DFT results

Task: estimate the r2SCAN result for ZnLaScO4 (space group I4mm).
Answer: cell volume per atom 12.7 Å3/atom